crystal	symmetry	case	theory	remark	result
non-crystalline InGaZnO4	-	O atom (bonded to 1 In, 1 Ga and 1 Zn at 1.84 to 2.09 Å), melt-quench model no. 2, without defects	LAK on r²SCAN geometries	such values missed their lab check; a learned potential made the glass	¹⁷O NMR quadrupolar coupling parameter C_Q 3.53 MHz
SiF adlayer on the Ru/Si-terminated RuSi(110) surface (CsCl structure)	-	slab area 0.97 × 10⁻¹⁴ cm² per cell	rev-vdW-DF2	not checked against measurements; lies above a mixture of thinner and denser layers in rev-vdW-DF2	average formation energy ΔE_form per adsorbed species at 6.2 adsorbates/nm², with gaseous HF, SiH4 and H2 as references -1.71 eV
H-free a-SiO_xC_y with 9 at.% C (cell composition Si42C10O64)	-	one NO molecule, at the bottleneck of one cell, ring of 6 Si, 1 C and 5 O atoms, centered 1.6 Å from the nearest atom of the unperturbed glass, shortest contact O–O 2.27 Å	r²SCAN+rVV10	not checked against measurements; the glass is a bond-switching model; the search can miss sites where the gas takes an electron or reacts	gas permeation barrier, taken as the maximum insertion energy along the easiest path through the glass with respect to the free gas 2.05 eV; migration barrier from the lowest-energy site to the highest saddle point on the most favorable path through the glass 2.43 eV; zero-point contribution to the permeation barrier 0.07 eV
β-Si3N4(0001) with 6.0 × 10¹⁴ OH/cm² and 6.0 × 10¹⁴ NH/cm²	-	etch step (*N)2(*NH)SiF + HF(g) → (*N)(*NH)SiF2 + *NH (HF breaking the Si-N back bond (to *N)), simulation box with 1.50 nm² in-plane area	rev-vdW-DF2//r²SCAN+rVV10	not checked against measurements; the surface is metastable, as it has a lower form	initial-state adsorption energy Ead (negative for binding) -0.49 eV; reaction energy from separated reactants to product 0.32 eV; product energy relative to the separated reactants at the best site found -0.14 eV
Co native oxide surface model: wurtzite CoO(0001), 5.7 OH/nm², all bridging	-	reaction Hf(NEtMe)4 → Hf(NEtMe)3* + NEtMe* (with further changes of bonds; Hf(NEtMe)4 = tetrakis(ethylmethylamido)hafnium), 1.40 nm² of surface per supercell	r²SCAN+rVV10	this method missed its lab check on barriers; a higher saddle may lie on the way; includes a rearrangement of the surface	surface reaction barrier starting from the adsorbed state 0.97 eV
V_O+H+F near the interface of amorphous Al2O3 on amorphous InGaZnO4	-	6.4 Å from interface 1 on the amorphous InGaZnO4 side	r2SCAN	one site in one model; this method missed its lab check	bond length O-H (q = +2) 0.973 Å; ωe of the O-H stretch, charge state +2 3578 cm^-1; anharmonic O–H stretching frequency, charge state +2 3360 cm^-1; O-D stretch frequency in the harmonic approximation, charge state +2 2605 cm^-1; anharmonic O-D stretch wavenumber at charge state +2 2489 cm^-1
bixbyite In2O3	Ia-3	P on O's site, net spin 1 μB at charge +2 and 0 μB at charge +1	HSE06	it has rearranged away from the named sites; one charge is never the lowest (negative U); the host also self-traps holes; such values missed their lab check	spectral width of the emission at T = 0 K (h⁺ capture, initial q = +1) 0.41 eV
α-Al2O3	R-3c	C on O's site next to Ca on Al's site, charge +1, C1 symmetry, local vibrational mode: the 2nd highest of 2	r2SCAN	its lab check passed, but had no case like this	mode frequency (harmonic) 938 cm^-1; harmonic vibrational frequency (80-site supercell, single k-point) 963 cm^-1; harmonic frequency with ¹³C substituted for ¹²C at the defect C atom 919 cm^-1; ¹⁸O-labelled mode wavenumber in the harmonic approximation (label replacing one ¹⁶O at 1.50 Å from the C of the defect) 926 cm^-1
bare Rh(111)	-	S atom (in F3S; bonded to 3 F, and to Rh of the surface) of reacted SF6 (split into F3S (on Rh) and 3 × F (on Rh)), coverage 1.01 per nm²	PBEsol ΔSCF on r²SCAN+rVV10 geometries	not checked against measurements; other products may be lower	S 2p3/2 chemical shift from sulfur bonded to 6 F in the free SF6 molecule, vacuum-referenced by adding the adsorbate-free surface's work function -6.93 eV
GeH2(NH2) → GeH2 + NH2 (gas phase)	-	-	r²SCAN-D4//ωB97X-D3(BJ)	not checked against measurements	0 K bond dissociation energy 2.64 eV
OH-functionalized amorphous SiO2 (4.1 groups/nm²)	-	reaction O-H* + SiH3Me → O-SiH2Me* + H2 (first ligand exchange), simulation box cross-sectional area: 1.45 nm2	r²SCAN+rVV10	this method missed its lab check on barriers; one patch of a glass that a learned potential made	E_act (adsorbed reactants → TS) 1.51 eV; energy of the activated complex with the isolated reactants taken as zero 1.02 eV; reverse barrier from the adsorbed products 2.15 eV; overall energy barrier including desorption (largest rise from any state to a subsequent one) 1.51 eV
gas-phase dissociation InMe(nPr) → InMe + nPr	-	-	ωB97M-V//ωB97X-D3(BJ)	not checked against measurements	0 K bond dissociation energy 0.93 eV
1T-HfS2	P-3m1, #164	C replacing S	r²SCAN+rVV10 with HSE06 band edges	-	zero-phonon line (ZPL) for electron capture at q = +1 1.07 eV; lattice relaxation energy for electron capture by the +1 charge state 0.49 eV; mean phonon energy of the q → q − 1 electron-capture transition with q = +1 37 meV; lower limit of the Huang-Rhys parameter for electron capture at q = +1 13.3; classical ΔEb for nonradiative electron capture at charge +1 0.17 eV; free-to-bound emission linewidth at 300 K (electron capture in charge state +1) 0.40 eV
adsorbed layer of F atoms on Ru(0001)	-	slab area 1.02 × 10⁻¹⁴ cm² per cell	r²SCAN+rVV10//rev-vdW-DF2	a forced packing, past saturation	adsorbate formation energy averaged over the layer, 23.6 nm⁻², with the chemical potential set by F2(g) -1.79 eV
t-phase (P42/nmc) Hf0.5Zr0.5O2 with Al and Sc dopants on 6.25% and 6.25% of the cation sites and compensating vacancies on 3.12% of the O sublattice	-	fully relaxed, single Hf14Zr14Al2Sc2O62 SQS	PBEsol	not checked against measurements; the tetragonal cell is distorted, and is tetragonal only on average	smallest pseudocubic lattice constant 5.055 Å; intermediate pseudocubic lattice constant 5.073 Å; longest cell edge in the pseudocubic setting 5.135 Å
Si(100) 2×1 with both atoms of every dimer bearing one H	-	etch step (*Si)2(*SiH)GeF + HF(g) + H2O(g) → (*Si)2GeF2 + *SiH2 + H2O(g) (HF breaking the Ge-Si dimer bond, with H2O as the proton's relay; Ge in place of the reacting Si atom), periodic surface cell, 1.18 nm² in area	r²SCAN+rVV10	-	lower bound for the TS imaginary mode (magnitude) 195 cm^-1